PBE gives a neutral scandium monovacancy (3-fold site) in Sc2CSe in No. 160 (28-atom cell) a mean outward relaxation of the nearest neighbours around the defect of 1.847 angstrom and a largest atomic shift in the host crystal of 2.374 angstrom.
PBEsol predicts that a neutral sulfur monovacancy in manganese sulfide (MnS) in No. 166 (28-atom cell) has a mean outward relaxation of the nearest neighbours around the defect of -0.241 angstrom and a largest atomic shift in the host crystal of 0.653 angstrom.
PBE gives a neutral gallium monovacancy (site 2 of 5) in indium gallium nitride (InGa5N6) in No. 6 (24-atom cell) a mean outward relaxation of the nearest neighbours around the defect of 0.235 angstrom and a largest atomic shift in the host crystal of 0.271 angstrom.
r2SCAN gives a neutral zinc monovacancy (site 2 of 5) in Zn5SSe3Te in No. 44 (30-atom cell) a mean outward relaxation of the nearest neighbours around the defect of -0.231 angstrom and a largest atomic shift in the host crystal of 0.605 angstrom.
PBEsol predicts that a neutral N vacancy in InScNP in R3m (28-atom cell) has a mean outward relaxation of the nearest neighbours around the defect of 0.137 angstrom and a largest atomic shift in the host crystal of 0.553 angstrom.
r2SCAN gives a neutral Pb vacancy (site 1 of 2) in KNaLi6Pb2O8 in P1 (36-atom cell) a mean outward relaxation of the nearest neighbours around the defect of 0.189 angstrom and a largest atomic shift in the host crystal of 0.289 angstrom.
PBE predicts that a neutral tin-on-magnesium antisite (site 1 of 3) in SnMg4Si3N8 in No. 5 (32-atom cell) has a mean outward relaxation of the nearest neighbours around the defect of 0.215 angstrom and a largest atomic shift in the host crystal of 0.313 angstrom.
PBEsol predicts that a neutral lithium monovacancy in lithium silver oxide (LiAg3O2) in No. 72 (24-atom cell) has a mean outward relaxation of the nearest neighbours around the defect of 0.201 angstrom and a largest atomic shift in the host crystal of 0.268 angstrom.
PBE gives a neutral molybdenum monovacancy in A15 GaMo3 in No. 223 (32-atom cell) a mean outward relaxation of the nearest neighbours around the defect of -0.015 angstrom and a largest atomic shift in the host crystal of 0.089 angstrom.
r²SCAN+rVV10 gives a neutral boron monovacancy (site 1 of 2) in BN in No. 187 (36-atom cell) a mean outward relaxation of the nearest neighbours around the defect of 0.066 angstrom and a largest atomic shift in the host crystal of 0.066 angstrom.
PBEsol gives a neutral silicon monovacancy in GeSiO4 in No. 4 (24-atom cell) a mean outward relaxation of the nearest neighbours around the defect of -0.253 angstrom and a largest atomic shift in the host crystal of 0.636 angstrom.
r2SCAN predicts that a neutral Mg-on-Te antisite in MgHgSeTe in R3m (28-atom cell) has a mean outward relaxation of the nearest neighbours around the defect of -0.186 angstrom and a largest atomic shift in the host crystal of 1.725 angstrom.
PBE+D3(BJ) predicts that a neutral gallium monovacancy (next to 1 Ga and 3 Te) in Ga2TeSe in No. 160 (28-atom cell) has a mean outward relaxation of the nearest neighbours around the defect of -0.670 angstrom and a largest atomic shift in the host crystal of 1.460 angstrom.
r2SCAN gives a neutral Zr vacancy in rock-salt ZrN in Fm-3m (54-atom cell) a mean outward relaxation of the nearest neighbours around the defect of 0.093 angstrom and a largest atomic shift in the host crystal of 0.093 angstrom.
PBEsol predicts that a neutral hydrogen monovacancy in lithium palladium hydride (Li2PdH4) in No. 139 (28-atom cell) has a mean outward relaxation of the nearest neighbours around the defect of -0.073 angstrom and a largest atomic shift in the host crystal of 0.406 angstrom.
PBE predicts that a neutral manganese monovacancy in CuAu-I-type PdMn (32-atom cell) has a mean outward relaxation of the nearest neighbours around the defect of -0.019 angstrom and a largest atomic shift in the host crystal of 0.021 angstrom.
PBEsol predicts that a neutral titanium monovacancy in TiHfBN in No. 160 (28-atom cell) has a mean outward relaxation of the nearest neighbours around the defect of -0.355 angstrom and a largest atomic shift in the host crystal of 0.902 angstrom.
PBE+D3(BJ) gives a neutral sulfur-on-molybdenum antisite (next to 3 S and 3 Se) in Mo2SSe3 in No. 164 (36-atom cell) a mean outward relaxation of the nearest neighbours around the defect of 0.058 angstrom and a largest atomic shift in the host crystal of 0.159 angstrom.
r2SCAN gives a neutral magnesium monovacancy in MgYAg intermetallic in No. 157 (27-atom cell) a mean outward relaxation of the nearest neighbours around the defect of -0.015 angstrom and a largest atomic shift in the host crystal of 0.156 angstrom.
PBE gives a neutral strontium monovacancy (6-fold site) in strontium tin sulfide (Sr2SnS4) in No. 40 (28-atom cell) a mean outward relaxation of the nearest neighbours around the defect of 0.269 angstrom and a largest atomic shift in the host crystal of 0.690 angstrom.
PBEsol gives a neutral oxygen monovacancy in magnesium zinc oxide (MgZnO2) in No. 166 (52-atom cell) a mean outward relaxation of the nearest neighbours around the defect of -0.056 angstrom and a largest atomic shift in the host crystal of 0.200 angstrom.
PBEsol gives a neutral palladium-on-phosphorus antisite in Pd2BaPAs in No. 123 (30-atom cell) a mean outward relaxation of the nearest neighbours around the defect of -0.040 angstrom and a largest atomic shift in the host crystal of 0.368 angstrom.
r2SCAN predicts that a neutral Ga-on-Sb antisite (site 1 of 3) in Ga2Al2AsSb3 in Pm (32-atom cell) has a mean outward relaxation of the nearest neighbours around the defect of -0.138 angstrom and a largest atomic shift in the host crystal of 0.207 angstrom.
PBE gives a neutral rubidium monovacancy in rubidium lutetium selenide (RbLuSe2) in No. 166 (28-atom cell) a mean outward relaxation of the nearest neighbours around the defect of 0.010 angstrom and a largest atomic shift in the host crystal of 0.130 angstrom.
PBEsol predicts that a neutral Ga vacancy (site 2 of 2) in InAlGa2O6 in Cm (30-atom cell) has a mean outward relaxation of the nearest neighbours around the defect of 0.173 angstrom and a largest atomic shift in the host crystal of 0.335 angstrom.
PBEsol gives a neutral zinc-on-lead antisite in RuPdZnPb intermetallic in No. 99 (32-atom cell) a mean outward relaxation of the nearest neighbours around the defect of -0.063 angstrom and a largest atomic shift in the host crystal of 0.120 angstrom.
PBEsol predicts that a neutral zinc monovacancy (site 1 of 3) in magnesium zinc oxide (MgZn3O4) in No. 156 (32-atom cell) has a mean outward relaxation of the nearest neighbours around the defect of 0.188 angstrom and a largest atomic shift in the host crystal of 0.346 angstrom.
PBEsol gives a neutral phosphorus-on-boron antisite in AlBP2 in No. 115 (32-atom cell) a mean outward relaxation of the nearest neighbours around the defect of 0.315 angstrom and a largest atomic shift in the host crystal of 0.316 angstrom.
r2SCAN gives a neutral palladium monovacancy in ruthenium palladium silicide (RuPdSi4) in No. 166 (24-atom cell) a mean outward relaxation of the nearest neighbours around the defect of -0.039 angstrom and a largest atomic shift in the host crystal of 0.546 angstrom.
PBEsol predicts that a neutral germanium monovacancy (site 1 of 3) in Ge3Si5 in No. 160 (32-atom cell) has a mean outward relaxation of the nearest neighbours around the defect of -0.209 angstrom and a largest atomic shift in the host crystal of 0.215 angstrom.
PBE predicts that a neutral Si vacancy (site 4 of 4) in Si in I-43m (46-atom cell) has a mean outward relaxation of the nearest neighbours around the defect of -0.182 angstrom and a largest atomic shift in the host crystal of 0.322 angstrom.
r2SCAN predicts that a neutral Cr vacancy in O3-type NaCrS2 in R-3m (28-atom cell) has a mean outward relaxation of the nearest neighbours around the defect of 0.156 angstrom and a largest atomic shift in the host crystal of 0.170 angstrom.